Computed values

We ran r2SCAN on the Mg2Ti3N2 (0001) surface [P63/mmc] and found that its r2SCAN molecular adsorption energy of H2O is -0.38 eV.